DFT results

r²SCAN gives ordered Hf0.5Zr0.5O2 [P-1, No. 2] (temperature: 600 K) a cubic forces at classical thermal displacements percent of harmonic of 17, a four phonon percent of heat carrying phonons scattering of 6 and a tunnelling percent of conductivity of 13.
r²SCAN predicts that EuIr2P2 [P3221] (at 300 K) has a cubic forces at classical thermal displacements percent of harmonic of 16, a four phonon percent of heat carrying phonons scattering of 4 and a tunnelling percent of conductivity of 2.